Crystal & Symmetry & Case & Functional & Theoretical E$_{gap}$ [eV] \\
\hline
CoN$_{5}$Ti$_{2}$W & Cm, No. 8 & - & HSE & 1.29 \\
CeO$_{6}$Si$_{2}$ & P$\bar{3}$1m, No. 162 & - & HSE & 3.28 \\
HgZn2In4Se9 & C2 & - & HSE & 1.69 \\
Ge$_{2}$O$_{5}$Sn & Cmmm, No. 65 & - & r²SCAN+rVV10 & 0.44 \\
Ag2CuSbO4 & P2/c & - & r²SCAN+rVV10 & 0.70 \\
CrHfNSe2 & P321 & - & r²SCAN+rVV10 & 0.00 \\
B$_{3}$PtZr$_{3}$ & Cm, No. 8 & spin polarisation off & r²SCAN & 0.00 \\
NiCO$_{3}$·5H$_{2}$O & P1, No. 1 & - & r²SCAN+rVV10 & 3.38 \\
HfNa$_{2}$S$_{3}$ & C2/m, No. 12 & - & HSE & 3.04 \\
ScW$_{7}$ & Im$\bar{3}$m, No. 229 & - & r²SCAN & 0.00 \\
BiPd$_{2}$S$_{6}$Zr & Pm, No. 6 & - & r²SCAN+rVV10 & 0.69 \\
AgFNO$_{3}$Rb & Pnn2, No. 34 & - & HSE & 3.60 \\
O$_{7}$RuSnTe & P2$_{1}$/c, No. 14 & - & r²SCAN+rVV10 & 0.85 \\
FeO$_{10}$ScZn$_{7}$ & Pm, No. 6 & - & r²SCAN+U & 1.64 \\
Mo$_{8}$O$_{21}$ & C2, No. 5 & - & HSE & 0.95 \\
Cl$_{2}$HgYb & P$\bar{3}$m1, No. 164 & start: r²SCAN & GW (G₀W₀@r²SCAN) & 1.32 \\
Al$_{3}$HO$_{5}$ & Cc, No. 9 & - & HSE & 7.88 \\
InLiMn$_{2}$ & Fm$\bar{3}$m, No. 225 & - & r²SCAN & 0.00 \\
NiAu2ZrO4 & P4/mmm & - & r²SCAN+U & 0.00 \\
HfPtSe$_{6}$Te & P3m1, No. 156 & - & r²SCAN+rVV10 & 0.00 \\
Ta4Si3 & P-31m & - & r²SCAN & 0.00 \\
FeCuC & Pm & - & r²SCAN & 0.00 \\
magnesium dimolybdate (MgMo$_{2}$O$_{7}$) & C2, No. 5 & - & HSE & 5.19 \\
InNiO$_{3}$ & Pnma, No. 62 & - & r²SCAN+U & 0.00 \\
Co2Ni4B & Pbcm & - & r²SCAN & 0.00 \\
O$_{6}$Ru$_{2}$Zr & P2$_{1}$/c, No. 14 & - & r²SCAN & 0.00 \\
O$_{2}$SnV & Pnnm, No. 58 & - & r²SCAN+U+rVV10 & 0.00 \\
IrMo$_{3}$O$_{12}$ & P1, No. 1 & - & r²SCAN+U & 0.00 \\
Ni3SiO5 & R-3m & - & r²SCAN+U & 1.57 \\
SrScRhS4 & P-1 & - & r²SCAN & 1.57 \\
Ag$_{2}$Al$_{5}$Li$_{3}$S$_{10}$ & I$\bar{4}$, No. 82 & - & r²SCANh & 4.03 \\
Ca$_{2}$GaN$_{4}$P & I$\bar{4}$, No. 82 & - & HSE & 5.03 \\